Simulation summary

Compound; Symmetry; Method; Result
La3Zn4Si4; Immm; r2SCAN meta-GGA; enthalpy of formation -0.65 eV atom⁻¹
La₄PtSe₃; Cmmm, no. 65; HSE06 hybrid DFT; calculated VBM–CBM gap 0.00 eV